First-principles data

ordered As2S1.5Te1.5, isolated sheet, -1.5% biaxial strain in its plane by r2SCAN (remark: doubtful) → electron affinity 5.00 eV
TiSn3Se8, sheet by r2SCAN+D3(BJ) → electron affinity 5.86 eV
C3NH5Br, isolated sheet by rev-vdW-DF2 → electron affinity 2.83 eV
WMoS3Te, sheet, +3.2% biaxial strain in its plane by optB88-vdW (remark: doubtful) → electron affinity 5.14 eV
C3NH5Cl, isolated sheet by SCAN → electron affinity 2.43 eV
B2NP, sheet by LDA → electron affinity 3.93 eV
WS2, isolated sheet, +0.5% biaxial strain in its plane by r2SCAN → electron affinity 4.08 eV
SnGeS3, isolated sheet, +3% biaxial strain in its plane by r2SCAN → electron affinity 3.84 eV
MgCl2, isolated sheet, +0.5% biaxial strain in its plane by PBEsol → electron affinity 2.21 eV
ordered SnSe0.5Te0.5, isolated sheet, +1% biaxial strain in its plane by PBEsol → electron affinity 3.58 eV
ZrSe3, isolated sheet by SCAN → electron affinity 4.73 eV
ordered PbS0.5Se0.5, isolated sheet, +1.6% biaxial strain in its plane by PBEsol (remark: doubtful) → electron affinity 3.19 eV
WMo2S6, isolated sheet by PBEsol → electron affinity 4.15 eV
GeBiSbTe4, isolated sheet, +2.4% biaxial strain in its plane by SCAN (remark: doubtful) → electron affinity 5.26 eV
As2Te3, sheet by PBEsol → electron affinity 4.15 eV
B2NSb, isolated sheet by HSE06 → electron affinity 4.11 eV